Crystal & Symmetry & Case & Theory & Remark & Result \\
\hline
Ge$_{5}$HfN$_{8}$ & Pm & - & PBE & - & mean distance from the Hf site to its 4 nearest neighbours 2.009 Å \\
Ni-In compound Ni$_{2}$In$_{3}$ & P-3m1 & at 4 GPa & PBEsol & - & density of states within about 0.2 eV of the Fermi level 0.321 states/eV per atom \\
Cd$_{4}$SnS$_{3}$Te$_{2}$ & I4mm & on the lattice of Pb4SnS3Te2 & LDA & - & density of states within about 0.2 eV of the Fermi level 0.259 states/eV per atom \\
gold lead sulfide Au$_{2}$PbS$_{3}$ & Cc & on the lattice of Au2SnS3 & HSE06@PBE & - & calculated smallest direct gap 1.019 eV \\
IrNiGeSi & Pm & -1.5% biaxial strain in the (001) plane & SCAN & - & density of states within about 0.2 eV of the Fermi level 0.326 states/eV per atom \\
CoAg2Cu & P2/m & +0.8% biaxial strain in the (010) plane & PBEsol & - & longest distance from Co to its first shell of neighbours 2.743 Å \\
Cu$_{2}$ClI & R-3m & - & GFN1-xTB (tight binding) & - & lowest optical phonon at the zone centre (negative if imaginary) 86.92 cm⁻¹ \\
calcium strontium titanium oxide Ca$_{2}$SrTi$_{3}$O$_{9}$ & Cmmm & at 4 GPa & r2SCAN & - & calculated smallest direct gap 2.712 eV \\
strontium zirconium titanium oxide Sr$_{3}$ZrTi$_{2}$O$_{9}$ & P4/mmm & - & r2SCAN & - & volume 13 Å³ per atom \\
indium gallium sulfide InGaS$_{2}$ & P6$_{3}$mc & - & rVV10 & - & bulk modulus 33 GPa \\
In3GaAlSb5 & Cm & - & PET-MAD-S 1.6+D3(BJ) (machine-learned potential) & without LO-TO splitting & top optical phonon 314 cm⁻¹ \\
HfVMoN3 & P3m1 & at 4.5 GPa & PBE & - & lattice constant a 3.179 Å; lattice constant c 7.115 Å; density 9.797 g/cm³; mean distance to the nearest neighbour 2.085 Å; mean distance from the Hf site to its 6 nearest neighbours 2.194 Å \\
hexagonal lanthanum oxysulfide & - & -1.2% uniaxial strain along [0001] & HSE06@PBE & - & calculated smallest direct gap 4.924 eV \\
SnPbSSe & - & 2D form, +1.5% biaxial strain in its plane & PBE & - & mean electron mass 0.14 electron masses \\
magnesium zinc oxide MgZn$_{4}$O$_{5}$ & Cm & +1% biaxial strain in the (100) plane & r2SCAN & - & longest distance from Mg to its first shell of neighbours 1.973 Å; strain normal to the (100) plane -1.110 % \\
zircon-type lutetium orthovanadate & - & - & r2SCAN & - & lowest optical phonon at the zone centre (negative if imaginary) 96.93 cm⁻¹ \\
Ga$_{2}$S$_{2}$Te & I4$_{1}$md & at 4 GPa & PET-OMat-S+D3(BJ) (machine-learned potential) & - & volume 22 Å³ per atom \\
KBiHf2O6 & P4/mmm & - & PBE & - & shear modulus (Hill average) 83.75 GPa; Young's modulus (Hill average) 214.2 GPa; elastic constant C11 298.4 GPa; elastic constant C12 73.97 GPa; elastic constant C13 91.68 GPa \\
magnesium cadmium zinc sulfide Mg$_{2}$CdZnS$_{4}$ & I-42m & - & PBE & - & hole mass (harmonic mean over directions) 0.508 m_e; shear modulus (Hill average) 21.60 GPa; Young's modulus (Hill average) 57.69 GPa; elastic constant C11 76.26 GPa; elastic constant C12 50.63 GPa \\
Sr₂HfRuO₆ & P4/mmm, no. 123 & +3% equibiaxial strain in (110) & PBE & doubtful & energy relative to the unstrained cell 25.44 meV/atom \\
TiS2 & P-3m1 & +3% biaxial strain in the (0001) plane & LDA & without LO-TO splitting & top optical phonon 366 cm⁻¹ \\
Pt$_{6}$Ge$_{2}$Si & P-6 & - & SCAN & - & energy of formation -0.5 eV per atom \\
Sb & - & sheet, -1% biaxial strain in its plane & LDA & - & calculated band gap 0.0 eV \\
LaO$_6$RuSr$_2$ & R-3 & - & PBE & - & lattice constant a 6.066 Å; lattice constant c 14.21 Å; density 5.625 g/cm³; mean distance to the nearest neighbour 2.131 Å; shortest distance from O to its first shell of neighbours 1.980 Å; longest distance from O to its first shell of neighbours 1.980 Å \\